Simulation summary

Compound & Space group & Case & Theory & Work function Φ [eV] \\
\hline
V3Mn3Si2 & R32 & (02-21) surface & DFT-r2SCAN & 4.16 \\